DFT results

Sb2SiTe4 (R-3m), electrons | HSE06 with spin–orbit coupling | Seebeck coefficient (1e+20 cm⁻³ doping, 300 K): -97 μV K⁻¹
Ce2NiS4 (P21/m) | r2SCAN | average Bader volume of Ce: 19.2 Å3 | average Bader volume of Ni: 11.7 Å3 | average Bader volume of S: 23.7 Å3
MnPt12In3 (P4/mmm, tetragonal) | r2SCAN with spin–orbit coupling | m_orb(Mn) for M ∥ c: 0.029 Bohr magnetons | Mn orbital magnetic moment (spin quantization axis along [110]): 0.031 Bohr magnetons
Na4Li5(BO3)3 (C2/c, monoclinic), 300 K | r2SCAN | phonon thermal conductivity parallel to c: 1.8 W/(m·K)
TbIr2B2 (Fddd, orthorhombic), 193Ir Mössbauer spectrum | r2SCAN | electric quadrupole splitting at the iridium nucleus: 3.72 mm/s | iridium electric field gradient (V_zz): 24.1 ×10²¹ V/m² | EFG asymmetry parameter η at the Ir site: 0.04
Ni2Pd8Cu (C2/m, monoclinic) | r2SCAN with spin–orbit coupling | nickel orbital moment m_orb for the [0.16 0 1] spin direction: 0.079 Bohr magnetons | copper orbital moment m_orb for the [0.16 0 1] spin direction: 0.004 Bohr magnetons
Cs3(B12H12)I (R-3m, rhombohedral), 300 K | r2SCAN | frequency at 90% cumulative lattice thermal conductivity for 100 nm grains: 78 cm-1
CaAuAl3 (I4mm, tetragonal) | r2SCAN | magnitude of e²qQ/h at the Au site: 199 MHz | highest ν_NQR(Au): 99.3 MHz
Tm3Co11B4 (P6/mmm, hexagonal) | r2SCAN | Drude plasma frequency: 2.80 eV | v_F,rms: 2.83 ×10⁵ m/s | resistivity–mean free path product (ρλ): 20.9 ×10⁻¹⁶ Ω m² | ħω_p,min: 2.54 eV | maximum plasma frequency: 3.24 eV | best-axis ρλ: 20.5 ×10⁻¹⁶ Ω m²
Tl3SbS4 (P-1) | HSE06 with spin–orbit coupling | equilibrium electron-hole pair density of the undoped crystal at 900 K: 9.4e+14 cm⁻³
RhPd2Pt2 (R-3m, rhombohedral) | r2SCAN | platinum electric field gradient (V_zz): 1.51 ×10²¹ V/m² | EFG asymmetry parameter η at the Pt site: 0.00
VPd5 (Amm2, orthorhombic) | r2SCAN with spin–orbit coupling | vanadium orbital moment m_orb for the [0 1 −0.07] spin direction: 0.033 Bohr magnetons | μ_orb of V (spins ∥ a): 0.025 Bohr magnetons
RuO(SO4) (C2/c, monoclinic) | r2SCAN | lattice vibrational entropy at 50 K: 7.0 J/(mol K)
ZrFeRhIn (F-43m, cubic) | r2SCAN | energy above hull (E_hull): 128 meV/atom | electronic density of states at the Fermi level N(E_F): 0.35 per eV per atom | bare linear specific-heat coefficient γ_b: 3.32 mJ/(mol K²)
CaFe2Ge2 (C2/m, monoclinic) | r2SCAN with spin–orbit coupling | magnetocrystalline anisotropy K: 0.11 MJ/m³ | anisotropy energy E_ani: 0.029 meV per magnetic atom
α-Al2O3, chlorine–hafnium complex (Cl_O–Hf_Al) | HSE06 (remark: the host may rearrange around Cl_O–Hf_Al(-3); some electrons of Cl_O–Hf_Al(-3) may be the host's own; a lower state of Cl_O–Hf_Al(-3) may be missing; the host may rearrange around Cl_O(-1); some electrons of Hf_Al(-2) may be the host's own) | pairing energy (positive means attraction) for (Cl_O–Hf_Al)′′′ formed from Cl_O′ + Hf_Al′′: 1.73 eV
HfFeIrSn (F-43m, cubic) | r2SCAN with spin–orbit coupling | m_orb(Fe) for M ∥ c: 0.052 Bohr magnetons | μ_orb of Fe (spins ∥ a): 0.048 Bohr magnetons | μ_orb of Ir (spins ∥ a): 0.009 Bohr magnetons
LiBa2ReN4 (P21/m, monoclinic), carbon-for-nitrogen substitution (C_N), 2e site, x = 0.38, y = 0.25, z = 0.63, in the growth limit that most favours the defect | r2SCAN with HSE06 band edges | formation energy (E_F = E_g/2): 1.67 eV
Y4IrGe8 (Pmm2, orthorhombic), 193Ir Mössbauer spectrum | r2SCAN | electric quadrupole splitting at the iridium nucleus: 0.32 mm/s | iridium electric field gradient (V_zz): 2.02 ×10²¹ V/m² | EFG asymmetry parameter η at the Ir site: 0.36
pyrochlore La2Hf2O7, oxygen self-interstitial (O_i), in the growth regime where the defect forms most readily | r2SCAN with HSE06 band edges (remark: further charges may be stable) | formation energy (E_F = E_g/2): -0.78 eV
NiPdIrO6 (P-31c, trigonal) | r2SCAN+U | magnitude of e²qQ/h at the Ir site: 117 MHz | highest ν_NQR(Ir): 58.5 MHz
Sc2Se3 (Fddd, orthorhombic) | HSE06 with spin–orbit coupling | Seebeck coefficient S of the undoped material at 600 K: -99 μV K⁻¹
Im-3m V(110)/I-42d SiO2(110) interface | r2SCAN+rVV10 | interface dipole Δ: 0.20 eV
F-43m YPtSb(110) on I4mm Pb2ZrTiO6(100) [perovskite (110)] | r2SCAN+rVV10 | interface separation energy: 1.56 J/m2 | interface dipole Δ: 1.07 eV
YPt4Sn12 (Im-3, cubic) | r2SCAN | platinum electric field gradient (V_zz): 8.56 ×10²¹ V/m² | EFG asymmetry parameter η at the Pt site: 0.00
LaPt2ZnGa2 (P-3m1) | r2SCAN | platinum electric field gradient (V_zz): 13.4 ×10²¹ V/m² | EFG asymmetry parameter η at the Pt site: 0.00
ScTi2S4 (C2/m, monoclinic) | r2SCAN (remark: With all its spins parallel, the crystal lies 7.3 meV per spin above this order in r2SCAN, which is far less than in the model. So its spins don't follow the model, and none of these values can be relied on) | T_CW: -50 K
a-Si2N2O, cadmium-for-silicon substitution (Cd_Si) | HSE06 (remark: this method failed its lab check in oxides; a learned potential made the glass) | site-to-site spread (1σ) of the (0/-1) transition level above the valence band maximum: 0.82 eV
CaPtAl3 (Pnma, orthorhombic) | r2SCAN | platinum electric field gradient (V_zz): -6.75 ×10²¹ V/m² | EFG asymmetry parameter η at the Pt site: 0.87
ordered Ga0.25Al0.75P (P-43m, cubic), aluminum self-interstitial (Al_i), in the growth regime where the defect forms most readily | r2SCAN with HSE06 band edges (remark: further charges may be stable) | formation energy (E_F = E_g/2): 2.79 eV
zircon ScVO4, chromium-for-scandium substitution (Cr_Sc) | r2SCAN with HSE06 band edges | E_c − ε(−/0): 0.37 eV
BeS (P63mc, hexagonal), holes in the valence band | HSE06 with spin–orbit coupling | Seebeck coefficient (1e+18 cm⁻³ doping, 300 K): 517 μV K⁻¹ | Seebeck coefficient (1e+19 cm⁻³ doping, 300 K): 322 μV K⁻¹ | Seebeck coefficient (1e+20 cm⁻³ doping, 300 K): 157 μV K⁻¹ | Seebeck coefficient (1e+21 cm⁻³ doping, 300 K): 65 μV K⁻¹